Calculations on an O atom (bonded to 4 In; 3.60 Å from the defect) at an O vacancy (charge 0; the missing O was bonded to 2 In and 1 Ga; nearest metals Ga at 1.5 Å, In at 1.9 Å, In at 2.4 Å, In at 3.2 Å and Ga at 3.3 Å) in non-crystalline In-Ga oxide of metal composition In:Ga = 2:1 with HSE06 on r2SCAN geometries (remark: such values missed their lab check; a learned potential made the glass) yield a ¹⁷O NMR quadrupolar coupling parameter C_Q of 2.92 MHz.
Calculations on an O atom (bonded to 3 Ga; 3.75 Å from the defect) at an O vacancy (charge 0; the missing O was bonded to 3 Ga; nearest metals Ga at 1.5 Å, Ga at 1.7 Å, Ga at 2.9 Å, Ga at 3.0 Å and Zn at 3.5 Å) in non-crystalline Ga-Zn oxide of metal composition Ga:Zn = 5:1 with LAK on r2SCAN geometries (remark: such values missed their lab check; a learned potential made the glass) yield a ¹⁷O NMR quadrupolar coupling parameter C_Q of 5.94 MHz.
Calculations on B trapped at a vacancy of V in VSi2 (P6222) (B next to 4 Si and 3 V, including the vacancy's formation, B taken from B2H6 with release of H2, removed V referred to the pure element) with PBEsol on rescaled r2SCAN geometries (remark: not checked against measurements) yield an energy of solution ΔE_sol (ZPE not included) of 4.27 eV and a solution energy E_sol with r²SCAN ZPE of 3.96 eV.
With r2SCAN + T-matrix and Boltzmann transport, we obtain for interstitial Zn in β-Ga2O3 (C2/m) (charge +2, no free-carrier scattering, 1e20 defects/cm³, averaged over directions) (remark: this method missed its lab check on dopants that give free carriers; the defect's scattering is probably a little low; probably a little high, from the phonon mesh) a relative lowering of the 300 K lattice thermal conductivity of 29 % and a defect-induced thermal resistivity at room temperature of 22 m K/kW.
With r2SCAN+rVV10, we obtain for polar orthorhombic (Pca21) HfO2 with Y on 6.25% of the cation sites and compensating vacancies on 1.56% of the O sites ((001) film at -2% biaxial strain, one quasi-random Hf30Y2O63 cell, uniform polarization reversal through the tetragonal structure) an average relative displacement of anions and cations on polarization reversal of 0.557 Å and a mean effective charge of an anion over its switching displacement of -2.02 e.
Calculations on the aqueous oxidation of the Si-Si bond of SiH(OH)-SiH2 in the ring SiH(OH)(SiH2)3 (a cluster model of amorphous silicon) by H2O2 (3 further explicit waters, etchant at 1 mol/L, multistep oxidation) with ωB97M-V/SMD//B3LYP-D4 (remark: this method missed its lab check; in ωB97M-V/SMD it lies below a neighboring minimum, so is no barrier from that side) yield a G(TS1) − G(separated reactants) for Si–O bond formation with H transfer at 25 °C of 57.7 kJ mol⁻¹.
With r2SCAN, we obtain for an H atom (neighbours Zn at 1.67 Å (which has 3 O), Zn at 1.76 Å (3 O), Zn at 1.92 Å (3 O); nearest O at 2.46 and 2.78 Å; H at 2.07 Å) at an O vacancy holding two H (charge 0; as two H on metals; the missing O was bonded to 1 Ga and 3 Zn; nearest metals Zn at 2.0 Å, Ga at 2.2 Å, Zn at 2.3 Å, Zn at 2.3 Å and Ga at 3.3 Å) in non-crystalline Ga-Zn oxide of metal composition Ga:Zn = 1:2 (remark: such values missed their lab check, which had only other elements; a learned potential made the glass) a C_Q (e²qQ/h) of ²H of -0.046 MHz and a η (EFG) of 0.16.
Calculations on a C atom (bonded to 2 O) of intact adsorbed CO2 on a-HfO2 (6.7 F/nm²) (coverage 0.84 per nm²) with r2SCAN on r2SCAN+rVV10 geometries (remark: one small patch, and a learned potential made the glass; the surface is metastable, as it has a lower form; a bond of the surface opens) yield an initial-state Bader charge of C (no core hole) of 2.27 e.